First-principles data

Within transition-state theory on r2SCAN+rVV10, the reaction [C4H7O]* + Hf(MeCp)2Me(OMe) → Me* + [C4H7O]Hf(MeCp)2(OMe)* (Hf(MeCp)2Me(OMe) = methoxo(methyl)bis(methylcyclopentadienyl)hafnium) at a full inhibitor layer of butanal (bound by butanal → C4H7O* + ½ H2; 3.8 per nm²) on clean Ru(0001) (1.57 nm² cell, gas at 10 Pa) (remark: not checked against measurements; a product has no bond to the surface, and might desorb; an unconfirmed saddle; with estimated vibrations) is found to have a log10 k$_{r}$ (reverse reaction, k$_{r}$ in s⁻¹) at 250 °C of -1.6.

Within RPBE on rescaled rev-vdW-DF2 geometries, the Mo(100) slab with a single Si-for-Mo substitution at 1.4 Å depth (remark: the same calculation in rev-vdW-DF2 missed its lab check on pure metals) is found to have a substitution energy of Si for Mo relative to bulk Si and bulk Mo of -0.20 eV and an energy of segregation from the corresponding site 4.6 Å deep to this site (negative if favorable) of -0.13 eV.

H-covered bixbyite In$_{2}$O$_{3}$(111) (2.3 H/nm², initially bare) (1.78 nm² cell) was studied in r2SCAN+rVV10 (remark: electrons probably enter the slab's conduction band, so it's sensitive to the cell and method), where its modification-induced vacuum level shift, measured against the potential deep inside the slab equals -0.81 eV.

Within transition-state theory on r2SCAN+rVV10, the reaction [CHO2]* + HfCl4 → Cl* + [CHO2]HfCl3 at a full inhibitor layer of HCOOH (bound by HCOOH + OH* → CHO2* + H2O; 4.1 per nm²) on amorphous SiO$_{2}$ film surface with an areal OH density of 4.1/nm² (1.45 nm² cell, gas at 10 Pa) (remark: not checked against measurements; one patch of a glass that a learned potential made; the slab has a lower form; with estimated vibrations) is found to have a k$_{B}$ T² d ln k$_{des}$/dT for the gaseous product at 250 °C of 0.96 eV, a lg(A/s⁻¹), desorption of the gaseous product, T = 250 °C of 18.9 and a log10 of the first-order rate constant for desorption of the gaseous product in s⁻¹ at 250 °C of 9.7.